Calculations on TaNbSe8ICl (P1) with rev-vdW-DF2 yield a mixing energy relative to Ta2Se8ICl and Nb2Se8ICl in the P1 structure of -0.271 meV/atom.